Calculated properties

r²SCAN+rVV10 run on Cu₂(SeH)Se [C2/m] finished: electronic density of states at the Fermi level N(E_F) = 0.46 per eV per atom
DFT-r2SCAN run on LaPd₇Cu₅ [Imm2] finished: electronic density of states at the Fermi level N(E_F) = 0.28 per eV per atom